Computed values

[r²SCAN] GeSb2Se2Te2 (space group R-3m, No. 166), Ge_{Se} (q = 0) defect, 28-atom supercell, referenced to the pure elements (remark: doubtful: the cells may differ in a second way, such as a distortion that only some of them made, so their differences needn't come from the stated change): formation energy E_f = 0.9 eV
[PET-OMat-S (machine-learned potential)] TaNbVN3 (space group P3m1, No. 156), Vac_{N} (q = 0) defect (next to 3 Nb and 3 Ta), 24-atom supercell, referenced to the pure elements: formation energy E_f = 3.8 eV
[PBE+D3(BJ)] SnGeSSe3 (space group Pm, No. 6), V_{Se} (q = 0) defect (site 2 of 6), 24-atom supercell, referenced to the pure elements: formation energy E_f = 1.3 eV
[r²SCAN] HfTiIr2Si4 (space group Pm, No. 6), V_{Si} (q = 0) defect (site 4 of 4), 32-atom supercell, referenced to the pure elements: formation energy E_f = 0.0 eV
[r²SCAN] Nb2CN (space group P3m1, No. 156), V_{C} (q = 0) defect, 36-atom supercell, referenced to the pure elements: formation energy E_f = 0.8 eV
[PET-OMat-S (machine-learned potential)] antiferrodistortive SrTiO3, V_{Sr} (q = 0) defect, 40-atom supercell, referenced to the pure elements: formation energy E_f = 8.0 eV
[PET-OMat-S (machine-learned potential)] half-Heusler YNiBi, N_{i} (q = 0) defect, 24-atom supercell, referenced to the pure elements: formation energy E_f = 1.0 eV
[AM05] In2GaAlP4 (space group R3m, No. 160), Ga_{Al} (q = 0) defect, 32-atom supercell, referenced to the pure elements (remark: doubtful: it includes the strain energy of another functional's geometry): formation energy E_f = 0.3 eV
[PBEsol] In5GaP6 (space group P3m1, No. 156), In_{i} (q = 0) defect, 36-atom supercell, referenced to the pure elements: formation energy E_f = 2.6 eV
[PBE+D3(BJ)] MgCd3Zn4O8 (space group P3m1, No. 156), Mg_{Zn} (q = 0) defect (site 2 of 2), 32-atom supercell, referenced to the pure elements (remark: doubtful: it includes the strain energy of another functional's geometry): formation energy E_f = -2.2 eV
[r²SCAN] Lu3GaO6 (space group R-3, No. 148), V_{O} (q = 0) defect (site 1 of 2), 40-atom supercell, referenced to the pure elements: formation energy E_f = 6.2 eV
[r2SCAN+D3(BJ)-ATM] Cd3Hg2S3Se2 (space group R3m, No. 160), Hg_{Se} (q = 0) defect (next to 4 Hg), 40-atom supercell, referenced to the pure elements: formation energy E_f = 2.1 eV
[PET-MAD-S 1.6 (machine-learned potential)] RuRhAl (space group I4mm), neutral Rh vacancy, 27-atom cell, from the pure elements: formation energy E_f = 1.9 eV
[PBE] Sn2Si4C5Ge (space group Pm, No. 6), V_{Sn} (q = 0) defect (site 2 of 2), 24-atom supercell, referenced to the pure elements: formation energy E_f = 3.4 eV
[LDA] fluorite-type Al2Cu (space group Fm-3m, No. 225), C_{i} (q = 0) defect, Al-rich limit, 24-atom supercell: formation energy E_f = 3.1 eV
[LDA] WMoS4 (space group P-6m2, No. 187), W_{Mo} (q = 0) defect, 24-atom supercell, referenced to the pure elements (remark: doubtful: it includes the strain energy of another functional's geometry): formation energy E_f = 0.2 eV
[SevenNet-l3i5 (machine-learned potential)] Ti3AlC (space group Pm-3m, No. 221), O_{i} (q = 0) defect, 40-atom supercell, referenced to the pure elements: formation energy E_f = -3.7 eV
[PBEsol] In2GaAl3P6 (space group Cm, No. 8), V_{Al} (q = 0) defect (site 2 of 2), 36-atom supercell, referenced to the pure elements (remark: doubtful: it includes the strain energy of another functional's geometry): formation energy E_f = 5.0 eV
[r²SCAN] TiB (space group Pnma, No. 62), H_{i} (q = 0) defect, B-rich limit, 32-atom supercell: formation energy E_f = -0.4 eV
[rev-vdW-DF2] SnBiSbSe4 (space group R3m), neutral Se-on-Sn antisite, 28-atom cell, from the pure elements: formation energy E_f = 1.6 eV
[PBE] InAl5Sb6 (space group C222, No. 21), Al_{i} (q = 0) defect, 24-atom supercell, referenced to the pure elements (remark: doubtful: it includes the strain energy of another functional's geometry): formation energy E_f = 2.3 eV
[PBEsol] HfWTi2O8 (space group Cmm2), neutral Ti vacancy (site 2 of 2), 24-atom cell, from the pure elements: formation energy E_f = 3.7 eV
[PBE] TiSnS4 (space group P2/m, No. 10), S_{Sn} (q = 0) defect, 24-atom supercell, referenced to the pure elements (remark: doubtful: it includes the strain energy of another functional's geometry): formation energy E_f = 1.7 eV
[LDA] KLaTi2O6 (space group P4/mmm), neutral La vacancy, 40-atom cell, from the pure elements: formation energy E_f = 13.4 eV